Computed values

r2SCAN on r2SCAN+rVV10 geometries run on adsorbate-free Ru(0001), O atom (in C5O5W; bonded to C; one of 3 alike) of the adsorbed product of the step W(CO)6 → W(CO)5* + CO*, adsorbed at a surface density of 0.99 × 10¹⁴ per cm² (remark: the product may have lower forms) finished: Bader charge of O (ground state) = -1.11 e, range of the initial-state O 1s shifts over the like atoms (highest less lowest) = 0.17 eV